Calculated properties

Within r²SCAN, GeLaRh2Sb (P4/nmm, no. 129) is found to have an ε2^inter(3 eV) of 9.6 and an ε2^inter(5 eV) of 7.1.

Ti4WZn3 (P4/mmm, no. 123) was studied in r²SCAN, where its mean atomic volume equals 15.6 Å³/atom.